Simulation summary

* LiNbO3-type zinc metastannate (R3c, #161), temperature: 300, bands: hse06, carriers: electrons, doping: 19: AMSET (r²SCAN's bands fitted to HSE06's, with spin-orbit coupling) μ_n at 300 K from AMSET 184 cm² V⁻¹ s⁻¹, electron drift mobility along the second-best axis at T = 300 K from AMSET 186 cm² V⁻¹ s⁻¹, POP share of the total electron scattering rate at 300 K (pure crystal) 94 %, 1/τ_POP (electrons, pure crystal, 300 K) 37.0 per ps, electron mobility at n = 10¹⁹ cm⁻³ and 300 K (AMSET) 173 cm² V⁻¹ s⁻¹, AMSET n-type conductivity at 300 K for n = 10¹⁹ cm⁻³ 277 S/cm [expt.: ZnSnO3 (amorphous): electron mobility = 30 cm²/(V s) (film, equal parts ZnO and SnO2)]